diffusion of the pair of substitutional S and a vacancy on Si sites along the coincidence interface of tetragonal WSi2(110) with N-terminated TiN(111), matched at 4:9 surface cells, rotated by 0.2°, TiN strained by 1.2% and 0.4%
functional: RPBE
remark: the same calculation in r2SCAN missed its lab check; an idealized interface
segregation energy referenced to the identical defect in bulk WSi2 (negative values favor segregation): -1.54 eV